| formula | case | theory | remark | quadrupole coupling C_Q of ¹⁷O [MHz] | field-gradient asymmetry η |
|---|---|---|---|---|---|
| a-InGaZnO4 (low density, 4.75 g/cc) | O atom (bonded to 2 Ga and 1 Zn; 3.62 Å from the defect) at an O vacancy (charge +2; the missing O was bonded to 2 Ga and 1 Zn; nearest metals Ga at 2.5 Å, Ga at 2.9 Å, Zn at 3.0 Å, Ga at 3.6 Å and In at 3.8 Å) | r2SCAN meta-GGA | such values missed their lab check; a learned potential made the glass | 4.74 | 0.63 |